Calculated properties

the aluminum arsenide AlAs (F-43m) (relaxed [100] tensile loading at a fixed hydrostatic pressure of 4 GPa, with the pressurized crystal as the stress and strain reference) was studied in r2SCAN (remark: not checked against measurements; in r2SCAN an instability sets in before the peak), where its ideal tensile strength (ITS, first local maximum in true stress) equals 29.6 GPa and its engineering tensile strain at peak stress equals 32.5 %.

a perfect crystal of fcc Ir (ideal tension perpendicular to (331), 0 K, in-plane lattice held, zero shear strain, minimum-size cell with no slip freedom) was studied in RPBE (remark: not checked against measurements), where its theoretical tensile strength from the maximum of the normal stress–strain curve equals 41.8 GPa.